Calculated properties

Within OFR2, trigonal Ag1 Co2 Ru1 (P3m1) is found to have a magnetic moment of 0.79 μB per atom.
gamma-tungstia (-2% uniaxial deformation along [100]) was studied in r2SCAN, where its energy relative to the unstrained cell equals -0.283 meV/atom and its uniaxial stress, positive in tension equals -0.920 GPa.
Within PET-OMat-S (machine-learned potential), tetragonal Ca1 K1 Sb1 (P4/nmm) is found to have a lowest optical phonon at the zone centre (negative if imaginary) of 51.38 cm⁻¹.
Within r2SCAN, monoclinic In1 O12 Y7 (Pm) is found to have a mean distance from the Y site to its first shell of neighbours of 2.376 Å.
Within PET-MAD-S 1.6 (machine-learned potential), monoclinic Ag1 Au1 Pt2 (P2/m) ((001)-plane biaxial strain: -1%) is found to have an energy relative to the unstrained cell of 3.318 meV/atom and a mean in-plane stress, positive in tension of -3.473 GPa.
Within r²SCAN+rVV10, tetragonal Al2 Pd1 Pt1 (P4/mmm) is found to have a formation energy of -0.95 eV per atom.
Within HLE17, rhombohedral Ba1 Ga4 O9 Sr2 (R32) is found to have an electron effective mass of 0.29 electron masses.
tetragonal Sc1 Sn2 Zr3 (P-4m2) was studied in r2SCAN, where its volume equals 23.1 Å³ per atom.
Within PET-OMat-S (machine-learned potential), cubic Fe1 In2 Mn1 (Fm-3m) (remark: doubtful: the cell is unstable against strain in DFT) is found to have an elastic constant C11 of 57.29 GPa, an elastic constant C12 of 83.12 GPa and an elastic constant C44 of 48.32 GPa.
monoclinic S2 Se1 Te2 Zn5 (Cm) ((001)-plane biaxial strain: +1%) was studied in SevenNet-0 (machine-learned potential), where its volume equals 24.6 Å³ per atom.
Within SG4, rhombohedral Pd3 S2 Sn2 (R-3m) is found to have a volume of 18.6 Å³ per atom.
Within r2SCAN, orthorhombic Ba1 Ca2 Sn2 Sr1 (Pmn2<sub>1</sub>) is found to have a volume of 36.6 Å³ per atom.